* rutile GeO2 (space group P42/mnm), vacancy on O's site, neutral, 1e20 defects/cm³: HSE06 (partly with r2SCAN force constants) + T-matrix and Boltzmann transport (remark: the same calculation in r2SCAN missed its lab check; a lower structure may have been missed; this charge state may not be the stable one) κ<sub>lat</sub> perpendicular to c at room temperature 30.4 W/(m K), phonon thermal conductivity parallel to the c-axis at room temperature 50.5 W/(m K)
* ZnInGaO4 (space group R3m), As on In's site, ordered model, neutral, 1e20 defects/cm³: PBEsol (partly with r2SCAN force constants) + T-matrix and Boltzmann transport (remark: the same calculation in r2SCAN missed its lab check; the real, disordered material conducts heat much less well) phonon thermal conductivity parallel to the c-axis at room temperature 14.0 W/(m K)
* 4H-SiC (space group P6<sub>3</sub>mc), C-site Ir (Ir<sub>C</sub>), polytype 4H, site C(k), defect charge -1, Ir off-site after relaxation, defect density 1e20 cm^-3, scattering by free carriers excluded, direction-averaged: r2SCAN + T-matrix and Boltzmann transport (remark: this method missed its lab check on dopants that give free carriers; the defect's scattering is probably a little low) phonon thermal conductivity at room temperature with mean free paths limited to 20 nm by boundary scattering 23.1 W/(m K), phonon thermal conductivity at room temperature with mean free paths limited to 100 nm by boundary scattering 44.4 W/(m K), phonon thermal conductivity at room temperature with mean free paths limited to 1000 nm by boundary scattering 64.2 W/(m K)
* beta-Ga<sub>2</sub>O<sub>3</sub>, Ga-site Mn (Mn<sub>Ga</sub>), octahedral Ga position, charge q = 0, spin moment 4 μ<sub>B</sub>, defect density 1e20 cm⁻³, isotropic average: HSE06 (partly with r2SCAN force constants) + T-matrix and Boltzmann transport (remark: the same calculation in r2SCAN missed its lab check; leaves out scattering by the defect's spin or reorientation) phonon thermal conductivity at room temperature with mean free paths limited to 20 nm by boundary scattering 5.44 W/(m K), phonon thermal conductivity at room temperature with mean free paths limited to 100 nm by boundary scattering 8.66 W/(m K), phonon thermal conductivity at room temperature with mean free paths limited to 1000 nm by boundary scattering 12.9 W/(m K)
* cubic GaAs, interstitial Ta (Ta<sub>i</sub>), 1 × 10^20 defects per cm^3, each with charge +2 and 3 unpaired electrons, no phonon scattering by free carriers: HSE06 (partly with r2SCAN force constants) + T-matrix and Boltzmann transport (remark: the same calculation in r2SCAN missed its lab check on dopants that give free carriers; the defect's scattering is probably a little low; leaves out scattering by the defect's spin or reorientation) LTC at room temperature with the defect modelled as massless and altering only the interatomic force constants 28.7 W/(m K)
* wurtzite ZnO, O-site B (B<sub>O</sub>), q = +3, B relaxed off-site to a vacancy–interstitial-like geometry, no electron–phonon scattering, isotropic average: r2SCAN + T-matrix and Boltzmann transport (remark: this method missed its lab check on dopants that give free carriers; the defect's scattering is probably a little low) lattice contribution to the thermal conductivity at room temperature with 1 × 10¹⁷ defects per cm³ 47.9 W/(m K), phonon thermal conductivity at room temperature and a defect density of 1 × 10¹⁸ cm⁻³ 46.5 W/(m K), 300 K lattice thermal conductivity at a defect density of 1E19 cm-3 37.6 W/(m K), lattice contribution to the thermal conductivity at room temperature with 1 × 10²⁰ defects per cm³ 18.2 W/(m K), κ<sub>ph</sub> (T = 300 K, n<sub>def</sub> = 1 × 10²¹ cm⁻³) 5.85 W/(m K)
* α-Al2O3 (space group R-3c), C on O's site, neutral, 2 unpaired electrons, 1e20 defects/cm³, averaged over directions: HSE06 (partly with r2SCAN force constants) + T-matrix and Boltzmann transport (remark: the same calculation in r2SCAN missed its lab check; leaves out scattering by the defect's spin or reorientation) lattice thermal conductivity at room temperature with defect scattering from the mass difference only 37.2 W/(m K), LTC at room temperature with the defect modelled solely by changes in interatomic force constants 34.9 W/(m K)
* c-In<sub>2</sub>O<sub>3</sub>, In-site Ca (Ca<sub>In</sub>), In(C2) site, q = +1, without phonon-carrier scattering, n<sub>def</sub> = 1e20 cm⁻³: PBEsol (partly with r2SCAN force constants) + T-matrix and Boltzmann transport (remark: the same calculation in r2SCAN missed its lab check on dopants that give free carriers; the defect's scattering is probably a little low) phonon thermal conductivity at room temperature with mean free paths limited to 20 nm by boundary scattering 3.20 W/(m K), phonon thermal conductivity at room temperature with mean free paths limited to 100 nm by boundary scattering 5.11 W/(m K), phonon thermal conductivity at room temperature with mean free paths limited to 1000 nm by boundary scattering 8.40 W/(m K)
* beta-Si3N4 (space group P63/m), Ir on Si's site, charge +1, no free-carrier scattering, 1e20 defects/cm³, averaged over directions: PBEsol (partly with r2SCAN force constants) + T-matrix and Boltzmann transport (remark: the same calculation in r2SCAN missed its lab check on dopants that give free carriers; this method makes the pure crystal's conductivity far too high) lattice thermal conductivity at room temperature with defect scattering from the mass difference only 57.5 W/(m K)
* wurtzite BeO (space group P63mc), La on Be's site, charge +1, no free-carrier scattering, 1e20 defects/cm³, averaged over directions: r2SCAN + T-matrix and Boltzmann transport (remark: this method missed its lab check on dopants that give free carriers; the defect's scattering is probably a little low) LTC at room temperature with the defect modelled solely by changes in interatomic force constants 131 W/(m K)
* c-BN, B-site La (La<sub>B</sub>), q = +2, n<sub>def</sub> = 1 × 10²⁰ cm⁻³, no scattering by free carriers: r2SCAN + T-matrix and Boltzmann transport (remark: this method missed its lab check on dopants that give free carriers; the defect's scattering is probably a little low) LTC at room temperature with the defect modelled solely by changes in interatomic force constants 374 W/(m K)
* alpha-GaN, Ga-site Au (Au<sub>Ga</sub>), direction-averaged, q = -2, n<sub>def</sub> = 1e20 cm⁻³, carrier-phonon scattering not included: r2SCAN + T-matrix and Boltzmann transport (remark: this method missed its lab check on dopants that give free carriers; the defect's scattering is probably a little low) phonon thermal conductivity at room temperature with mean free paths limited to 20 nm by boundary scattering 14.9 W/(m K), phonon thermal conductivity at room temperature with mean free paths limited to 100 nm by boundary scattering 30.2 W/(m K), phonon thermal conductivity at room temperature with mean free paths limited to 1000 nm by boundary scattering 47.2 W/(m K)
* wurtzite AlN (space group P6<sub>3</sub>mc), Al-site Ru (Ru<sub>Al</sub>), 1 × 10^20 defects per cm^3, each with charge -2 and 3 unpaired electrons, no phonon scattering by free carriers: HSE06 (partly with r2SCAN force constants) + T-matrix and Boltzmann transport (remark: the same calculation in r2SCAN missed its lab check on dopants that give free carriers; the defect's scattering is probably a little low; leaves out scattering by the defect's spin or reorientation) κ<sub>lat</sub> perpendicular to c at room temperature 110 W/(m K), phonon thermal conductivity parallel to the c-axis at room temperature 111 W/(m K)
* diamond cubic Si, substitutional I atom (I<sub>Si</sub>), charge state +2, 1 unpaired electron, free-carrier scattering neglected, defect concentration 1 × 10²⁰ cm⁻³: PBEsol (partly with r2SCAN force constants) + T-matrix and Boltzmann transport (remark: the same calculation in r2SCAN missed its lab check on dopants that give free carriers; leaves out scattering by the defect's spin or reorientation; from a small supercell, whose images affect the defect strongly) lattice thermal conductivity at room temperature with defect scattering from the mass difference only 62.7 W/(m K), LTC at room temperature with the defect modelled solely by changes in interatomic force constants 61.9 W/(m K)
* zinc-blende BP (space group F-43m), H on P's site, charge -1, 1 unpaired electron, H relaxed off the site, no free-carrier scattering, 1e20 defects/cm³: PBEsol (partly with r2SCAN force constants) + T-matrix and Boltzmann transport (remark: the same calculation in r2SCAN missed its lab check on dopants that give free carriers; leaves out scattering by the defect's spin or reorientation; from a small supercell, whose images affect the defect strongly) phonon thermal conductivity at room temperature with mean free paths limited to 20 nm by boundary scattering 23.2 W/(m K), phonon thermal conductivity at room temperature with mean free paths limited to 100 nm by boundary scattering 44.3 W/(m K), phonon thermal conductivity at room temperature with mean free paths limited to 1000 nm by boundary scattering 68.1 W/(m K)
* cubic ZnTe (space group F-43m), Te-site Sn (Sn<sub>Te</sub>), defect charge -2, carrier-phonon scattering not included: r2SCAN + T-matrix and Boltzmann transport (remark: this method missed its lab check on dopants that give free carriers; the defect's scattering is probably a little low; the change in the bonds probably reaches beyond the atoms calculated) lattice contribution to the thermal conductivity at room temperature with 1 × 10¹⁷ defects per cm³ 18.1 W/(m K), phonon thermal conductivity at room temperature and a defect density of 1 × 10¹⁸ cm⁻³ 18.0 W/(m K), 300 K lattice thermal conductivity at a defect density of 1E19 cm-3 17.4 W/(m K), lattice contribution to the thermal conductivity at room temperature with 1 × 10²⁰ defects per cm³ 13.7 W/(m K), κ<sub>ph</sub> (T = 300 K, n<sub>def</sub> = 1 × 10²¹ cm⁻³) 6.51 W/(m K)